DFT results

1. anatase-type ZrO2 (I41/amd): r2SCAN shifted to the HSE06 gap refractive index at 589 nm (E ⊥ c) 2.00, real part of the refractive index for E ∥ c at 589 nm 1.98 [measured: ZrO2 (cubic, Fm-3m): refractive index 2.149 (single crystal, at 683 nm, cubic phase retained at room temperature), refractive index 2.15 (single crystal, at 589 nm)]